half-Heusler PtTiGe, Ni_Ti center, 1 out of 8 / BEEF-vdW (remark: doubtful: the moment doesn't fit the electron count, so bands are partly filled on this k-mesh) / total spin moment per cell 1.818 μ_B / largest atomic spin magnetic moment 0.900 μ_B
ZnAgAu2Sc2Mg2 (P-4m2), Va_Mg (q = 0) center, 32-atom cell, μi = μi(pure element) / DFT-PBEsol / ΔEf 1.89 eV
ZnPdIrCa2 (Imm2) / DFT-PBEsol / formation enthalpy -0.51 eV/atom
CuGe2As3 (Cc) / DFT-HSE06 / mean atomic volume 22.0 A^3/atom
SnPtPd7 (Fmm2) / DFT-r2SCAN / average DOS within approximately ±0.4 eV of the Fermi level 0.963 states/eV per atom / E_mix (ref. Pd8Sn and Pt8Sn, both I4/mmm) -2.219 meV per atom
B4PAsSb2 (R3m), (11-20) surface, 8.7 Å film / vdW-DF2 (remark: doubtful: it includes the strain energy of another functional's geometry) / E_surf 0.86 J m-2
SnBa2Te3 (P-3m1), (11-20) surface, thickness t = 11.9 Å / DFT-HSE06 / theoretical direct gap Eg,dir 1.510 eV
Ag4TeO4S (P213), Cu_Ag center (3-fold site), 1 out of 16 / r²SCAN+D3(BJ) / substitution energy 0.36 eV
NiMgSi (P4/nmm), Mg_i (q = 0) center, supercell size: 48 atoms / DFT (LDA) (remark: doubtful: a label or description may not fit the structure that was computed) / average DOS within approximately ±0.4 eV of the Fermi level 0.475 states/eV per atom
MoW4Si10 (C2/m), (001) surface, thickness t = 14.8 Å / PBEsol+DMFT / largest paramagnetic-state d-shell local moment at long times 0.039 μ_B / maximum short-time (τ = 0) d-shell moment 1.670 μ_B / quasiparticle mass renormalization 1.006
Ti5CsSe8 (C2/m), Br_Se center (site 3 of 4), 1 out of 16 / PET-OMAD-S (machine-learned potential) / substitution energy 0.10 eV
Y3GeTe2 (Immm) / SOGGA (remark: doubtful: it includes the strain energy of another functional's geometry) / formation enthalpy -1.30 eV/atom
HfTe3 (P21/m), S_Te center (site 1 of 3), 1 out of 24 / r²SCAN+D3(BJ) / lattice parameter a 5.849 angstrom / length of lattice vector b 3.900 angstrom / c-axis lattice parameter 10.19 angstrom / average of the 4 shortest interatomic distances from the doping site 2.730 angstrom / relative change in volume per atom -0.653 %
Mn2FeS4 (Cm), Fe_Mn (q = 0) center (4-fold site), 28-atom cell, μi = μi(pure element) / DFT-HSE06 (remark: doubtful: it includes the strain energy of another functional's geometry) / ΔEf 0.32 eV
HgCdMgTe3 (Cm), Al_Hg center, 1 out of 6 / DFT-HSE06 (remark: doubtful: it includes the strain energy of another functional's geometry) / substitution energy 0.46 eV
Pt3YAs (I4mm), (100) surface, thickness t = 6.0 Å / HISS (remark: doubtful: it includes the strain energy of another functional's geometry) / E_surf 1.55 J m-2
VMoReSe5Te (Cm) / HSE06+D3(BJ) / theoretical energy band gap 1.09 eV
Ni5Fe (P4/mmm), (110) surface, thickness t = 5.2 Å / DFT-PBEsol / average DOS within approximately ±0.2 eV of the Fermi level 1.493 states/eV per atom / spin polarization near EF -64.79 % / largest atomic spin magnetic moment 3.025 μ_B
Ag8Ni (I4/mmm), O_i (q = 0) center, 27-atom cell, μi = μi(pure element) / DFT-r2SCAN / ΔEf -0.37 eV
Ba4Te3Se (Im-3m) / MS-PBEl / harmonic average of the effective mass of holes over crystal directions 0.314 m_e
Be2GeSiAsP3 (P1) / DFT-HSE06 / theoretical energy band gap 1.46 eV
TaRhO4 (P2/c), (001) surface, thickness t = 7.7 Å / DFT-HSE06 / E_surf 1.75 J m-2
Ti2Zr2CN3 (R3m) / PET-OMat-S (machine-learned potential) / mean atomic volume 11.1 A^3/atom
Au2AgCuIn (R3m) / DFT-HSE06 (remark: doubtful: it includes the strain energy of another functional's geometry) / formation enthalpy 0.06 eV/atom